compound & symmetry & theory & calculated min. direct gap [eV] \\
\hline
Pb$_2$SrBaO$_6$ & Imm2 & PBE0@PBE & 1.450 \\